DFT results

vacant O site near the junction of HfSiO4 with the (001) surface of Si, within the amorphous HfSiO4 layer, 2.7 Å from its boundary with the upper (001) face of Si (interface 1), 2 Hf and 1 Si in the site's first coordination shell by TASK (remark: one site in one model; a metastable level in HSE06; includes a wider rearrangement of the stack; the same calculation in HSE06 missed its lab check) => thermodynamic charge-state transition energy (+1/0) from the top of the silicon valence band 0.42 eV
an O vacancy near the interface of ZrO2/SiO2 on Si(001), 1.8 Å into the amorphous ZrO2 from interface 3, the second interface of SiO2 with ZrO2, at a site bonded to 3 Zr by TASK (remark: one site in one model; one charge is only metastable; the glass itself may hold the carrier; the same calculation in HSE06 missed its lab check) => thermodynamic charge-state transition energy (+1/0) from the top of the silicon valence band 1.11 eV